DFT results

We ran DFT-HSE06 on Ti2Cd (space group I4/mmm) (in the unit cell of Ti2Ir) and found that its lowest optical phonon at the zone centre (negative if imaginary) is 221.0 cm⁻¹.

We ran rVV10 on ordered MgCuAs0.5P0.5 (space group Imma) (remark: doubtful: it includes the strain energy of another functional's geometry) and found that its formation energy is -0.31 eV per atom.

When Ti4C5 (space group I4/m) is calculated with PET-OMat-S (machine-learned potential), the volume is 11.3 Å³ per atom.

We ran DFT-PBEsol on NbW3CN3 (space group P3m1) and found that its density of states within about 0.2 eV of the Fermi level is 0.381 states/eV per atom, its shear modulus (Hill average) is 194.3 GPa, its Young's modulus (Hill average) is 498.6 GPa, its elastic constant C11 is 656.5 GPa, its elastic constant C12 is 204.9 GPa and its elastic constant C13 is 243.9 GPa.

When LiAgBiAsO6 (space group R3) is calculated with DFT (LDA) (remark: doubtful: it includes the strain energy of another functional's geometry), the formation energy is -1.33 eV per atom.

We ran DFT-PBEsol on Ti4GaAlN2 (space group P-6m2) and found that its volume is 12.8 Å³ per atom.

When NiCuAl (space group Cmcm) (-2.4% biaxial strain in the (010) plane) is calculated with DFT-HSE06, the density of states within about 0.2 eV of the Fermi level is 0.216 states/eV per atom, the energy relative to the unstrained cell is 13.32 meV/atom and the mean in-plane stress, positive in tension is -7.935 GPa.

When PtSe (space group R3m) is calculated with DFT-r2SCAN, the density is 11.82 g/cm³, the mean distance to the nearest neighbour is 2.475 Å, the lattice constant a is 10.58 Å, the lattice constant c is 3.572 Å and the mean distance from the Se site to its 5 nearest neighbours is 2.576 Å.

We ran DFT-r2SCAN on ordered MgS0.5Te0.5 (space group P3m1) (uniaxially strained by -1% along [0001]) and found that its lowest optical phonon at the zone centre (negative if imaginary) is 32.36 cm⁻¹.

When Y6C2NO3 (space group C2/m) is calculated with r2SCAN+SOC, the volume is 14.9 Å³ per atom.

When HfZr2 (space group P6/mmm) (under biaxial strain of -1% in the (0001) plane) is calculated with DFT-r2SCAN, the volume is 22.3 Å³ per atom.

When YPdIn (space group P-62m) is calculated with OFR2, the calculated band gap is 0.00 eV.